Computed values

At the DFT (r2SCAN) level, monoclinic Br2I2In2Sn (C2/m, monoclinic) (remark: without LO-TO splitting) shows a maximum zone-center phonon frequency (no LO-TO splitting) of 115 cm-1.
At the DFT (PBEsol) level, monoclinic HgNa2S3SnTe (Cm, monoclinic) shows an average volume per atom of 27.0 Å3/atom.
According to DFT (r2SCAN), tetragonal AlAsBiP (P-4m2, tetragonal) (fixed TlAlPAs cell) (remark: without LO-TO splitting) has a maximum zone-center phonon frequency (no LO-TO splitting) of 443 cm-1.
At the PBEsol+DMFT level, monoclinic niobium monoboride (P21/m, monoclinic) shows a largest paramagnetic-state d-shell local moment at long times of 0.000 μ_B, a max. d-shell μ_inst of 1.683 μ_B and a mass enhancement factor of 1.069.
At the MACE-MPA-0 (machine-learned potential) level, orthorhombic IrNiPtTa (Pmmm, orthorhombic) shows a min. optical phonon freq. at Γ (imag. as negative) of 104.3 cm-1.
At the hybrid DFT (HSE06) level, trigonal AgF6RbTi (P312, trigonal) shows an enthalpy of formation of -2.98 eV atom⁻¹.
At the DFT (PBEsol) level, rhombohedral Ag2Br6GeSn (R3, rhombohedral) (uniaxial strain ε = -1.5% along [0001]) (remark: without LO-TO splitting) shows a maximum zone-center phonon frequency (no LO-TO splitting) of 165 cm-1.
According to DFT (PBEsol), tetragonal BLaRh2Ru (P4/mmm, tetragonal) (remark: without LO-TO splitting) has a maximum zone-center phonon frequency (no LO-TO splitting) of 523 cm-1.
According to BEEF-vdW, tetragonal Ir5Ni (P4/mmm, tetragonal) has a N(E) within ~0.2 eV of E_F of 1.146 states/eV per atom.
At the r²SCAN+rVV10 level, tetragonal ordered Sn0.3Si0.7 (I-4m2, tetragonal) (-1.5% biaxial strain parallel to (001), zero out-of-plane strain) shows a N(E) within ~0.2 eV of E_F of 0.121 states/eV per atom, an energy relative to the unstrained structure of 6.299 meV/atom and an avg. in-plane stress (+ = tension) of -2.856 GPa.
At the DFT (r2SCAN) level, tetragonal Al2Cu2NiPt (P4mm, tetragonal) shows a N(E) within ~0.2 eV of E_F of 0.387 states/eV per atom.
At the DFT (r2SCAN) level, wurtzite magnesium selenide (P63mc, hexagonal) (uniaxial strain ε = +0.75% along [11-20]) shows an average volume per atom of 26.2 Å3/atom.